Ta3In (P4/mmm), +2.4% uniaxial strain along [001] by HSE12s → density of states within about 0.2 eV of the Fermi energy 0.423 states/eV per atom, average Fermi velocity 4.808 10⁵ m/s
Ti2InSi (P4/mmm) by WC → density of states within about 0.2 eV of the Fermi energy 0.578 states/eV per atom
SrBa2Zn2Ga2 (R-3m) by OFR2 → density of states within about 0.2 eV of the Fermi energy 0.824 states/eV per atom
PtS (R3m) by rSCAN → density of states within about 0.2 eV of the Fermi energy 0.368 states/eV per atom
ZrNbN2 (Pmma) by HSE06 → density of states within about 0.2 eV of the Fermi energy 0.310 states/eV per atom
Sr2Cr2OS2F2 (I4/mmm), at 12 GPa by PBEsol+U → density of states within about 0.2 eV of the Fermi energy 0.136 states/eV per atom, near-E_F spin polarization 100 %, largest single-site spin moment (m_max) 3.771 Bohr magnetons
Ni2CuSn (I4/mmm) by LDA (VWN) → density of states within about 0.2 eV of the Fermi energy 0.594 states/eV per atom, average Fermi velocity 5.110 10⁵ m/s
In4N3Sb (Pm) by MS2 → density of states within about 0.2 eV of the Fermi energy 0.147 states/eV per atom